* Cl adatom on Ru(0001) precovered with 9.8 O atoms per nm², surface cell area 1.02 nm²: RPBE//rev-vdW-DF2 (remark: the same calculation in rev-vdW-DF2 missed its lab check on clean surfaces) binding energy to the surface (negative if bound) -2.48 eV, change in E_ads with respect to the pristine surface (positive = less strongly bound) 0.91 eV
* 1L PbGeSSe (SnS-type, top Ge/S, bottom Pb/Se), paraelectric reference structure, own optimized lattice constants: DFT-LDA (remark: not checked against measurements) total-energy difference E − E(polar) 165.33 meV per 4-atom cell
* monoclinic hafnium oxide (P21/c, monoclinic), complex of substitutional titanium on the hafnium site and a nitrogen interstitial, N↑ − N↓ equivalent to 0 μB at q = +1 and 1 μB at q = 0, higher-lying local minimum at q = 0: DD-r²SCAN (remark: one charge is never the lowest (negative U); the host also self-traps holes; such values missed their lab check) emission FWHM at 0 K for hole capture in charge state 0 0.55 eV
* clean ZrN(100), ordered monolayer of the phosphonic acid C18H39O3P (R-PO(OH)2 → RPO3H* + ½ H2, R = octadecyl), Γ = 3.18 molecules nm⁻², 1/cell: rev-vdW-DF2 tail gauche bond count 0 per cell, average number of bonds to the surface 2 per molecule, average adsorbate–substrate bond length d(O–Zr) 2.21 Å
* beta-silicon nitride (P63/m, hexagonal), complex of substitutional titanium on the silicon site and a hydrogen interstitial, N↑ − N↓ equivalent to 0 μB at q = +1 and 1 μB at q = 0, higher-lying local minimum at q = 0: HSE06 hybrid DFT (remark: from an extrapolated curve; such barriers missed their lab check, and real ones can be far lower) classical barrier for electron capture at charge state +1 (configuration-coordinate diagram) 1.78 eV
* TiSi2 (titanium disilicide) (Cmcm, orthorhombic), C49, axes ordered a < c < b, (010)[001] shear, other stress components relaxed: r2SCAN meta-GGA length of the most stretched Ti–Si bond at 17.5% shear strain 3.056 Å, length of the most stretched Ti–Si bond at 18.5% shear strain 3.107 Å, length of the most stretched Ti–Si bond at 19.2% shear strain 3.148 Å, length of the most stretched Ti–Si bond at 20.1% shear strain 3.197 Å, length of the most stretched Ti–Si bond at 21% shear strain 3.258 Å
* GaN (gallium nitride), complex of substitutional germanium on the gallium site and a nitrogen monovacancy, N↑ − N↓ equivalent to 0 μB at q = +2 and 1 μB at q = +1, higher-lying local minimum at q = +1: r2SCAN meta-GGA (remark: the pair isn't bound at some charges; such values missed their lab check) ΔE_rel at q = +2, initial geometry q = +1 0.69 eV, Huang–Rhys factor for lattice relaxation after the charge-state change +1 → +2, evaluated in charge state +2 31, effective vibrational quantum ħΩ at charge +2 along the generalized coordinate Q between charge states +2 and +1 19 meV, ΔE_rel at q = +1, initial geometry q = +2 0.73 eV, Huang–Rhys factor for lattice relaxation after the charge-state change +2 → +1, evaluated in charge state +1 31, effective vibrational quantum ħΩ at charge +1 along the generalized coordinate Q between charge states +2 and +1 20 meV
* W (Pm-3n), interstitial Li: PBEsol on r²SCAN geometries (remark: not checked against measurements) solution energy of Li relative to bulk Li 5.29 eV
* Pt2Al3 (P-3m1, trigonal), O at a vacancy of Pt near Pt on Al's site, substituting one 2d Al atom: r2SCAN meta-GGA Δr(O, nearest ideal Pt site) 1.49 Å
* Si(100)-(2×1) passivated with one H per dimer atom (two per dimer), etch step I(g) → I (on its neighbour Si), with the surface's Si-Si (the named bond) parted, and Si-H formed (the first reaction of I• near the Si-Si dimer bond of (*Si)2(*SiH)SiI), 1.18 nm² surface cell: HSE06-D3(BJ)//r²SCAN+rVV10 with a ωB97M-V cluster correction (remark: r2SCAN+rVV10 missed its lab check on barriers; a barrierless path may exist; another bond may react more easily; semilocal DFT tends to lower or remove radicals' barriers; the etchant has already bound at the start; the saddle may be that of another motion) forward activation energy, relative to the initial state (IS) 0.08 eV, E_a,overall (largest rise from any state to a later one) 0.08 eV
* ZnO (zinc oxide), complex of substitutional silver on the zinc site and substitutional indium on the zinc site, most favourable atomic arrangement for each defect charge: HSE06 hybrid DFT (remark: not checked against measurements) formation energy change ΔE_form of the defect in charge state 0 for a -1.5% hydrostatic change in cell volume 204 meV, formation energy change ΔE_form of the defect in charge state 0 for a +1.5% hydrostatic change in cell volume -199 meV, strain-induced shift in formation energy under -2% in-plane biaxial strain on (001), charge state q = 0 292 meV, strain-induced shift in formation energy under +2% in-plane biaxial strain on (001), charge state q = 0 -339 meV, change in defect formation energy at -1% strain under uniaxial stress along [100] for charge state 0, most favorable orientation 42 meV, change in defect formation energy at +1% strain under uniaxial stress along [100] for charge state 0, most favorable orientation -49 meV
* SiO2 on Si0.5Ge0.5(001) strained to Si, Si dangling bond (backed by two Si and one Ge, a centre of the Pb family) near the interface, 0.9 Å into the Si0.5Ge0.5 from interface 1, total charge -1, reaction: Si-H + H in a bond of the channel → bare Si + H2: HSE06 + transition-state theory with a kT/h prefactor (remark: one path at one site in one model; the bonds that change differ from those named; the products have a lower arrangement; this method missed its lab check) log10 of the ZPE-corrected reverse rate constant in s⁻¹ at 125 °C 4.1, log10 of the ZPE-corrected reverse rate constant in s⁻¹ at 400 °C 7.9
* amorphous In-Ga-Zn oxide (In:Ga:Zn = 4:2:3), O atom (bonded to 1 In, 2 Ga and 1 Zn; 2.79 Å from the defect) at an O vacancy holding one H (charge -1; as H on metal; the missing O was bonded to 1 In, 1 Ga and 2 Zn; nearest metals Zn at 1.6 Å, Ga at 1.7 Å, Zn at 2.0 Å, In at 2.6 Å and Zn at 3.2 Å): r2SCAN meta-GGA (remark: such values missed their lab check; a learned potential made the glass; it may ionize in a larger cell; metals trap two of the electrons, and in HSE06 such forms are almost never as stable as charge +1) ¹⁷O quadrupolar coupling constant C_Q -1.92 MHz, electric field gradient asymmetry parameter 0.60
* interstitial H near the interface of GeO2 on Ge(001), 2.5 Å into the Ge from interface 2, bonded to 1 O at charge +1, bonded to 1 Ge at charge -1, Fermi level at the VBM of Ge, against H2 molecules: r2SCAN meta-GGA (remark: one site in one model; includes a wider rearrangement of the stack; not checked against measurements) formation energy of the defect with charge q = 0 1.35 eV, formation energy of the defect with charge q = -1 1.32 eV
* amorphous InGaO_x (In/Ga = 1/2), Ga atom (bonded to 5 O; 3.72 Å from the defect) at an O vacancy (charge 0; the missing O was bonded to 2 In and 2 Ga; nearest metals Ga at 1.5 Å, In at 1.8 Å, In at 2.2 Å, Ga at 2.5 Å and Ga at 3.7 Å): HSE06 on r²SCAN geometries (remark: such values missed their lab check; a learned potential made the glass) gallium-71 quadrupolar coupling C_Q -15.2 MHz
* amorphous-phase In2O3, O atom (bonded to 3 In; 3.75 Å from the defect) at an O vacancy (charge +2; the missing O was bonded to 4 In; nearest metals In at 2.1 Å, In at 2.1 Å, In at 2.6 Å, In at 3.0 Å and In at 3.5 Å): r2SCAN meta-GGA (remark: such values missed their lab check; a learned potential made the glass) ¹⁷O quadrupolar coupling constant C_Q 5.20 MHz, electric field gradient asymmetry parameter 0.36